Within r2SCAN, Ba1 Pd1 Rh1 Sn2 (No. 119) is found to have an interband contribution to ε<sub>2</sub> at 3 eV of 7.7 and an interband contribution to ε<sub>2</sub> at 5 eV of 6.2.
C2 Ti4 Zn1 (No. 63) was studied in r2SCAN, where its interband contribution to ε<sub>2</sub> at 3 eV equals 14 and its interband contribution to ε<sub>2</sub> at 5 eV equals 9.4.
MgMnNi2C (P4/mmm) was studied in r2SCAN, where its interband contribution to ε<sub>2</sub> at 3 eV equals 9.9 and its interband contribution to ε<sub>2</sub> at 5 eV equals 6.9.
Within r2SCAN, CaSc2Zn3 (P4/mmm) is found to have an interband contribution to ε<sub>2</sub> at 0.5 eV of 63, an interband contribution to ε<sub>2</sub> at 0.75 eV of 26, an interband contribution to ε<sub>2</sub> at 1 eV of 19, an interband contribution to ε<sub>2</sub> at 1.25 eV of 15, an interband contribution to ε<sub>2</sub> at 1.5 eV of 17 and an interband contribution to ε<sub>2</sub> at 2 eV of 12.
Li2AgSn (Fm-3m) was studied in r2SCAN, where its interband contribution to ε<sub>2</sub> at 3 eV equals 10 and its interband contribution to ε<sub>2</sub> at 5 eV equals 3.5.
Within r2SCAN, Ba2 Pd1 Sn2 (No. 12) is found to have an interband contribution to ε<sub>2</sub> at 3 eV of 11 and an interband contribution to ε<sub>2</sub> at 5 eV of 5.5.
CaCuSn2 (Immm) was studied in r2SCAN, where its interband contribution to ε<sub>2</sub> at 3 eV equals 14 and its interband contribution to ε<sub>2</sub> at 5 eV equals 5.7.
Within r2SCAN, SrCuGe (P-6m2) is found to have an interband contribution to ε<sub>2</sub> at 0.5 eV of 1.8, an interband contribution to ε<sub>2</sub> at 0.75 eV of 1.5, an interband contribution to ε<sub>2</sub> at 1 eV of 10, an interband contribution to ε<sub>2</sub> at 1.25 eV of 26, an interband contribution to ε<sub>2</sub> at 1.5 eV of 20 and an interband contribution to ε<sub>2</sub> at 2 eV of 8.4.
Within r2SCAN, Ag1 In4 Pt1 Sr2 (No. 38) is found to have an interband contribution to ε<sub>2</sub> at 0.5 eV of 44, an interband contribution to ε<sub>2</sub> at 0.75 eV of 41, an interband contribution to ε<sub>2</sub> at 1 eV of 34, an interband contribution to ε<sub>2</sub> at 1.25 eV of 27, an interband contribution to ε<sub>2</sub> at 1.5 eV of 19 and an interband contribution to ε<sub>2</sub> at 2 eV of 19.
Within r2SCAN, Ti2RhAl (I4/mmm) is found to have an interband contribution to ε<sub>2</sub> at 3 eV of 17 and an interband contribution to ε<sub>2</sub> at 5 eV of 9.8.
Within r2SCAN, In2 Mg2 Zn1 (No. 38) is found to have an interband contribution to ε<sub>2</sub> at 0.5 eV of 92, an interband contribution to ε<sub>2</sub> at 0.75 eV of 40, an interband contribution to ε<sub>2</sub> at 1 eV of 40, an interband contribution to ε<sub>2</sub> at 1.25 eV of 31, an interband contribution to ε<sub>2</sub> at 1.5 eV of 24 and an interband contribution to ε<sub>2</sub> at 2 eV of 23.
Within r2SCAN, Fe1 Mn1 (No. 123) is found to have an interband contribution to ε<sub>2</sub> at 3 eV of 22 and an interband contribution to ε<sub>2</sub> at 5 eV of 6.6.
Mg1 Ni1 Zn1 (No. 107) was studied in r2SCAN, where its interband contribution to ε<sub>2</sub> at 3 eV equals 18 and its interband contribution to ε<sub>2</sub> at 5 eV equals 5.2.
Within r2SCAN, V2FePt (P4/mmm) is found to have an interband contribution to ε<sub>2</sub> at 0.5 eV of 97, an interband contribution to ε<sub>2</sub> at 0.75 eV of 64, an interband contribution to ε<sub>2</sub> at 1 eV of 42, an interband contribution to ε<sub>2</sub> at 1.25 eV of 39, an interband contribution to ε<sub>2</sub> at 1.5 eV of 39 and an interband contribution to ε<sub>2</sub> at 2 eV of 33.
Ba2PdPtGa6 (R-3m) was studied in r2SCAN, where its interband contribution to ε<sub>2</sub> at 0.5 eV equals 23, its interband contribution to ε<sub>2</sub> at 0.75 eV equals 39, its interband contribution to ε<sub>2</sub> at 1 eV equals 35, its interband contribution to ε<sub>2</sub> at 1.25 eV equals 36, its interband contribution to ε<sub>2</sub> at 1.5 eV equals 38 and its interband contribution to ε<sub>2</sub> at 2 eV equals 30.
Fe2 Rh1 (No. 123) was studied in r2SCAN, where its interband contribution to ε<sub>2</sub> at 3 eV equals 20 and its interband contribution to ε<sub>2</sub> at 5 eV equals 6.5.